Computed values

r2SCAN predicts that an In atom (with a share of the trapped electrons; neighbours O at 2.11, 2.12 and 2.21 Å; nearest metal Zn at 2.64 Å; 1.87 Å from the defect) at an O vacancy (charge 0; the missing O was bonded to 2 In and 1 Zn; nearest metals Zn at 1.6 Å, In at 1.9 Å, In at 2.5 Å, Ga at 3.0 Å and Ga at 3.5 Å) in amorphous InGaZnO4 with a low mass density of 4.75 g cm⁻³ (remark: not checked against measurements; a learned potential made the glass; with the core hole its sign may differ) has an initial-state In 1s core-level shift (CLS) from the mean In binding energy in the defect-free film of 0.29 eV and an In 1s BE shift (initial state only, same atom, defective minus pristine) of -0.06 eV.